Calculated properties

1. the reaction cyclo[C(CH(CH3)2)CHCC(CH3)(O)CHCH]* + O* → cyclo[C(CH(CH2)(CH3))CHCC(CH3)(O)CHCH]* + OH* on Ru(10-15): RPBE//rev-vdW-DF2 activation barrier from the separately adsorbed reactants 1.61 eV
2. an isolated pair of neutral Sc atoms, lowest electronic state found, relative to the separate atoms: scalar-relativistic r2SCAN (remark: not checked against measurements) interaction energy (0.5 Å apart) 904.5 eV, interaction energy (0.6 Å apart) 534.6 eV, interaction energy (0.7 Å apart) 317.2 eV, interaction energy (0.8 Å apart) 187.5 eV, interaction energy (0.9 Å apart) 117.9 eV, interaction energy (1 Å apart) 77.80 eV
3. Nb + Xe system (two neutral atoms in free space), lowest state found, φ defined by V(r) = (Z_1Z_2e²/4πε_0r)φ(r): scalar-relativistic r2SCAN (remark: not checked against measurements) screening function (2.4 Å apart) 7.08e-05, screening function (2.6 Å apart) 1.79e-05, screening function (2.8 Å apart) -4.45e-06, screening function (3 Å apart) -1.2e-05
4. single Mg_Si defect 2.7 Å beneath the Si-terminated IrSi(011) surface, unit cell with b < a < c: BEEF-vdW on rescaled rev-vdW-DF2 geometries (remark: the same calculation in rev-vdW-DF2 missed its lab check on pure metals; reference state: a whole plane shifted sideways, so it may depend on the slab's size) segregation energy (from the like site 4.5 Å deep, negative if this site is favored) -0.47 eV
5. reaction Al(C2H5)2(Cp)* → Al(C2H5)(Cp)* + C2H5* on Al-terminated θ-CuAl2(001): rev-vdW-DF2 Al-C distance in the transition state (breaking bond) 2.58 Å, magnitude of the transition state's imaginary frequency (rigid slab) 48 cm-1, net Bader charge on the adsorbate in the transition state -1.60 e, zero-point correction to the forward barrier 0.00 eV
6. second transition state in the aqueous oxidation of the Si-C bond of Si(OH)3-CH3 (a cluster model of a low-k organosilicate) by peracetic acid, 3 further explicit waters, etchant at 1 mol/L, multistep oxidation; at this point: C-O forms, Si-C breaks, O-O breaks and H transfer: ωB97M-V/SMD//B3LYP-D4 (remark: probably too high, as this functional overestimates saddles with a long O-O bond) Si-C Wiberg bond order (bond to the leaving group) 0.51, intrinsic atomic orbital charge on the central Si 1.81 e, intrinsic atomic orbital charge on the leaving C -0.80 e
7. the gas-phase dissociation Nb(O)H → NbO + H: CCSD(T)//ωB97X-D3(BJ) (remark: not checked against measurements; some of this molecule's thresholds have a large triples correction) bond dissociation energy at 0 K 2.70 eV
8. T-phase (P42/nmc) Hf0.5Zr0.5O2 (100) film with 8 layers of metal ions and vacuum on both sides, indexing cell 3.6 × 3.6 × 5.2 Å, alternate-plane Hf/Zr order, substitution per face: 3 × (2 F for one O) per 37 Å²: one-shot HSE06 on r2SCAN+rVV10 orbitals and geometries (remark: not checked against measurements; it may have no barrier to the lower form; only metastable; the k-mesh can miss a band edge) electron affinity (from the bulk band edge, face with the higher vacuum level) 4.63 eV, electron affinity (from the bulk band edge, face with the lower vacuum level) 3.98 eV
9. Hf/N-terminated HfN(100) with adsorbed CNH: RPBE//rev-vdW-DF2 (remark: the same calculation in rev-vdW-DF2 missed its lab check; the program warned about an electronic state) formation energy (against CH4(g), NH3(g) and H2(g)) 2.42 eV
10. the reaction CH3C(CH)O* → CH3CCH* + O* on N/Ti-terminated TiN(100): harmonic transition-state theory on rev-vdW-DF2 (remark: this method missed its lab check on barriers) log10 of the forward rate constant in s⁻¹ (200 °C) -2.0, log10 of the forward rate constant in s⁻¹ (300 °C) 0.8, log10 of the forward rate constant in s⁻¹ (400 °C) 2.9, log10 of the backward rate constant in s⁻¹ (300 °C, per site at unit coverages) 9.4
11. (2×1)-reconstructed Si(100) surface with one H per dimer atom, of which 0.8 per nm² are then replaced with F, recoil ejection of F from the surface, one trajectory with 6.766 eV imparted along the outward normal to the topmost atom, F, held to the surface by 1 F-Si bond, 1.18 nm² surface cell at 0 K: r2SCAN molecular dynamics rise of the F (at 6.78 fs) 0.53 Å, rise of the F (at 14.87 fs) 1.06 Å, rise of the F (at 23.87 fs) 1.54 Å, rise of the F (at 35.87 fs) 2.04 Å, rise of the F (at 49.37 fs) 2.52 Å, rise of the F (at 65.87 fs) 3.02 Å
12. decomposition of surface-bound Rh(CH2CHCH2) to Rh* and CH2CHCH2* on Al/Rh-terminated RhAl (110): r2SCAN+rVV10//rev-vdW-DF2 (remark: the same calculation in rev-vdW-DF2 missed its lab check; DFT didn't follow the whole path) activation barrier from the adsorbed reactant 1.06 eV
13. hydroxylated monoclinic ZrO2(-111), with 4.5 bridging OH per nm², Hf atom (in C11H24HfN3; bonded to 3 N and 5 C, and to O of the surface) of reacted HfCp(NMe2)3 (turned into C11H24HfN3 (with H from the slab, on O)), coverage 0.75 per nm²: r2SCAN ΔSCF on r2SCAN+rVV10 geometries (remark: its lab check passed, but had no case like this; its calibration, in a metal, may not carry over; other products may be lower; less sure for a transition metal in a compound) core-level Hf 4f7/2 binding energy (from the vacuum level of the adsorbate-free surface, calibrated to one measured line) 20.53 eV
14. amorphous In-Ga-O with In:Ga = 1:1, O atom (of a hydroxyl; neighbours Ga at 1.88 Å (which has 4 O), Ga at 1.96 Å (6 O); H at 1.002 Å; 1.0 Å from the defect) at interstitial H (charge -1; as a hydroxyl; nearest metals Ga at 2.4 Å, Ga at 2.4 Å, Ga at 2.6 Å, In at 2.9 Å and In at 3.1 Å): LAK on r2SCAN geometries (remark: such values missed their lab check; a learned potential made the glass; it may ionize in a larger cell; metals trap two of the electrons, and in HSE06 such forms are almost never as stable as charge +1; includes a lasting rearrangement of the glass) quadrupole coupling C_Q of ¹⁷O 5.06 MHz, field-gradient asymmetry η 0.69
15. monoclinic HfO2(001) on amorphous SiO2, O atom (bonded to 1 Si at 1.61 Å and 1 Hf at 1.98 Å with an angle of 124°; 3.6 Å from the defect's centre; 0.1 Å into the amorphous SiO2 from the interface) at an O vacancy (charge -2; 1.8 Å into the monoclinic HfO2 from the interface) in a stack: PBEsol ΔSCF on HSE06 geometries (remark: atoms' shifts narrowly missed their lab check; one small model of the interface) core-level O 1s binding-energy shift (relative to the same atom without the defect) -1.32 eV, initial-state part of the O 1s shift (relative to the same atom without the defect) -1.36 eV, final-state (screening) part of the O 1s shift (relative to the same atom without the defect) 0.04 eV
16. amorphous Ga2O3, O atom (bonded to 4 Ga; 2.88 Å from the defect) at an O vacancy holding two H (charge +2; as one H on metal and a hydroxyl; the missing O was bonded to 3 Ga; nearest metals Ga at 1.8 Å, Ga at 1.9 Å, Ga at 2.4 Å, Ga at 3.1 Å and Ga at 3.5 Å): DFT (r2SCAN) (remark: not checked against measurements; a learned potential made the glass; without the cell's charged background, about 0.2 eV higher per unit of positive charge; with the core hole its sign may differ) initial-state O 1s binding-energy shift (relative to its element's mean in the defect-free film) 0.82 eV, initial-state O 1s binding-energy shift (relative to the same atom without the defect) 0.02 eV
17. dissociative electron attachment to gas-phase GeFCl yielding GeF⁻ + Cl: r2SCAN-D4//ωB97X-D3(BJ) (remark: not checked against measurements) thermochemical threshold energy at 0 K 3.16 eV
18. Mo(N(CH3)2) adsorbed on Mo(110) precovered with 10.7 O per nm², 1.12 nm² of surface per periodic cell: rev-vdW-DF2 (remark: this method missed its lab check on clean surfaces; the layer rearranges into a higher form than its reference, and a lower one may exist; the layer has a lower arrangement that the search missed) formation energy (against Mo(s), CH4(g), NH3(g) and H2(g)) 2.06 eV, change in adsorption energy from the clean surface (positive if weaker) 0.28 eV
19. a-InGaZnO (In:Ga:Zn = 3:1:1), Ga atom (bonded to 4 O; 2.93 Å from the defect) at interstitial H (charge -1; as H on metal; nearest metals In at 1.8 Å, In at 2.2 Å, Ga at 2.9 Å, In at 3.0 Å and Zn at 3.7 Å): LAK on r2SCAN geometries (remark: such values missed their lab check; a learned potential made the glass; usually not the lowest form at this charge; includes a lasting rearrangement of the glass) quadrupole coupling C_Q of ⁷¹Ga -24.2 MHz
20. amorphous InGaZnO4 (cooled at 3 K/ps), O atom (bonded to 3 In and 1 Zn at 1.97 to 2.45 Å), defect-free, quenched sample 8: r2SCAN with semicore states (remark: such values missed their lab check; a learned potential made the glass; the sign means little, as η is near 1) quadrupole coupling C_Q of ¹⁷O 1.83 MHz
21. P21/c ZrO2 with 3.12% of the cations replaced by Si, relaxed lattice parameters and positions (zero stress), one Zr31SiO64 SQS, no configurational averaging: DFT (r2SCAN) (remark: not checked against measurements) calculated band gap (counting any defect levels) 4.2 eV
22. gas-phase dissociation InMe3(NH3)⁻ (in loosely held pieces) → InMe2(NH3)⁻ (as loosely held pieces) + CH3: ωB97M-V//ωB97X-D3(BJ) (remark: not checked against measurements; the ion is at best metastable; a dipole-bound anion wouldn't show in this basis) dissociation energy at 0 K 1.72 eV
23. densified amorphous SiO2, one CO2 molecule, at one cell's bottleneck, in a ring of 10 Si and 10 O atoms, centred 1.97 Å from the nearest atom of the undisturbed glass, closest contact O to O 2.47 Å, at the transition state: r2SCAN+rVV10 (remark: the glass is a bond-switching model) harmonic wavenumber of the guest with the glass held still (7th highest mode) 210 cm-1, harmonic wavenumber of the guest with the glass held still (8th highest mode) 130 cm-1
24. ferroelectric orthorhombic hafnia, bismuth substituting for hafnium (BiHf), μi = μi(pure element) for every species: hybrid DFT (HSE06) (remark: a hybrid suits this metal reservoir poorly; not checked against measurements) formation energy with Fermi level in mid gap 8.13 eV, most stable charge with Fermi level in mid gap -1 e, formation energy with Fermi level at valence band top (charge +1) 7.08 eV, formation energy with Fermi level at valence band top (charge -1) 11.17 eV
25. Rh atom occupying an Ti site in amorphous Ti35Al15N50, mean value over the sites sampled: PBEsol on r2SCAN geometries (remark: not checked against measurements; a learned potential made the glass; only 1 site gave a value; sites were chosen for an easy hop of the host's atom) binding energy to a neighbouring Ti vacancy (positive if they attract) -0.64 eV, activation energy of the vacancy hop relative to Ti's own (barrier difference less binding) 0.78 eV
26. cobalt monosilicide (CoSi) (P213, No. 198), ideal stoichiometry: PBEsol + transition-state theory with r2SCAN vibrations (remark: the same calculation in r2SCAN missed its lab check on diffusion in compounds; a lower path may exist) Arrhenius activation energy at 300 °C of the net-transport (not tracer) diffusivity of Co 4.28 eV, log10 of the net-transport (not tracer) diffusivity of Co in cm²/s at 100 °C -58.5, log10 of the net-transport (not tracer) diffusivity of Co in cm²/s at 300 °C -38.4, log10 of the net-transport (not tracer) diffusivity of Co in cm²/s at 400 °C -32.8
27. BH2Cl on Co(0001): RPBE//rev-vdW-DF2 (remark: the same calculation in rev-vdW-DF2 missed its lab check on binding energies) harmonic free energy of adsorption at 10 Pa (200 °C) 0.13 eV, harmonic free energy of adsorption at 10 Pa (300 °C) 0.39 eV, harmonic free energy of adsorption at 10 Pa (400 °C) 0.64 eV
28. Ag3Sb (Pmmn), r2SCAN structure, axes a < c < b: LAK ballistic conductance per area (across the (111) plane) 0.177 ×10¹⁵ S/m²
29. otherwise H-covered Ge(001)-2×1, with its top layer of Si, reaction Cl* + H* → HCl(g) (recombinative desorption; both atoms leave one Si atom) with both atoms from the first of two neighbouring top atoms that aren't dimerised (SiH-Cl and SiH-H), 2.56 nm² cell: HSE06-D3(BJ)//r2SCAN+rVV10 (remark: r2SCAN+rVV10 missed its lab check on barriers) activation barrier 2.74 eV, reverse barrier (from the adsorbed products) 0.52 eV
30. undercoordinated C site (three Si neighbors, one dangling bond) to which F has been added near the boundary between Al2O3 and 4H-SiC(0001), at a depth of 1.0 Å in 4H-SiC, measured from interface 2 between its C face (000-1) and Al2O3: hybrid DFT (HSE06) (remark: one site in one model; the passivant doesn't stay bonded at the defect; the defect moves or rebonds away from this site; this method missed its lab check) isotropic C-13 hyperfine coupling of the atom with the most spin (charge state -1) 97.7 MHz
31. gaseous BCl3(thf), name: trichloro(tetrahydrofuran)boron: r2SCAN-D4//ωB97X-D3(BJ) (remark: not checked against measurements) vertical ionization energy 9.59 eV, adiabatic ionization energy 9.36 eV, adiabatic electron affinity (the anion is rearranged) 1.81 eV, anion vertical detachment energy (the anion is rearranged) 4.41 eV
32. gaseous Ge(O)H, name: hydridooxogermanium: ωB97M-V//ωB97X-D3(BJ) (remark: not checked against measurements; spin-contaminated) vertical ionization energy 9.84 eV